First-principles data

compound	space group	method	result
AgVF4	P21/c	r²SCAN+U	volume 14 Å3/atom
orthorhombic CrO6Ta2	Immm, no. 71	DFT-PBE	net magnetization 0.0 μB per atom